First-principles data

α-cristobalite SiO2(101) surface with 4.9 single silanol groups per nm², Al atom (in AlCl; bonded to Cl, and to 3 O of the surface) of the adsorbed product of the step O-H* + O-AlCl2* → (O)2AlCl* + HCl (earlier: AlCl3 monomer binds at O-H and loses Cl as HCl), θ = 0.61 nm⁻² by r2SCAN+rVV10 (remark: the product may have lower forms) => Al–Cl bond length 2.11 angstrom, shortest adsorbate–surface Al–O distance 1.73 angstrom, d_max(Al–O) to the surface 1.93 angstrom, z − z(top heavy atom of the adsorbate-free surface) 0.2 angstrom
otherwise clean Si(001)-2×1, with its top layer of Ge, reaction Ga(C2H5)2* → GaC2H5* + H* + C2H4(g) (β-hydride elimination; the group's β H atom goes to a surface Ge atom that is three or more bonds from its site) at the two atoms of one dimer (Ge-Ga(C2H5)2 and Ge-H), 2.36 nm² cell by transition-state theory on RPBE//r2SCAN+rVV10 (remark: not checked against measurements; the surface rearranged as it relaxed) => log10 of the barrier-crossing rate constant (k in s⁻¹) at 400 °C 6.3, log10 of the barrier-crossing rate constant (k in s⁻¹) at 600 °C 7.7, log10 of the barrier-crossing rate constant (k in s⁻¹) at 800 °C 8.6, log10 of the barrier-crossing rate constant (k in s⁻¹) at 1000 °C 9.2
SiH3Cl(ads) → SiH3(ads) + Cl(ads) on iPr-dad-precovered (0.6 nm⁻²) Co/Si-terminated CoSi(100), 1.56 nm² cell, iPr-dad: 1,4-diisopropyl-1,4-diazabutadiene by RPBE//rev-vdW-DF2 => reverse activation barrier from the separately adsorbed products 0.59 eV, TS energy vs. gas-phase reactant -0.27 eV
SiH3OCH3 on the Si-terminated ZrSi2(021) surface (axes c < a < b) by r2SCAN+rVV10//rev-vdW-DF2 (remark: the same calculation in rev-vdW-DF2 missed its lab check) => adsorption energy, with more negative values meaning stronger binding -1.05 eV, formation energy referenced to gas-phase CH4, H2O, SiH4 and H2 -0.49 eV
free-standing fluorite (Fm-3m) CeO2(100) slab with 6 cation layers, 1 O per face in a 29 Å² surface unit cell, each replaced with 2 Cl by HSE06 on r2SCAN+rVV10 geometries (remark: not checked against measurements; the k-mesh can miss a band edge) => depth of the bulk conduction band minimum below the mean vacuum level of the two faces 6.35 eV
wurtzite BeO (P63mc), interstitial Pd by r2SCAN => net atomic charge of Pd from Bader analysis, defect charge state -4 -2.94 e
WC (P-6m2), interstitial P, most stable site, P takes a site of C and pushes that atom out, P next to 6 W and 9 C, host C displaced off the lattice sites by r2SCAN (remark: rough, from a coarse k-mesh) => Ω_rel 16.7 Å^3
O_i defect in amorphous Ga-Zn oxide, cation ratio Ga:Zn = 1:1, site adopting a peroxide structure at charge 0, where one O sits 1.92 and 1.93 Å from two Ga and the other 2.04 and 2.13 Å from two Zn by HSE06 (remark: a learned potential made the glass; not checked against measurements, and a related check on crystals missed; a single hole may be bound too weakly; one site in one model; may include the glass's own relaxation; a lower form of another sort isn't counted) => transition level ε(0/−1) measured down from the CBM 0.96 eV, acceptor ionization energy (0/−1) 1.87 eV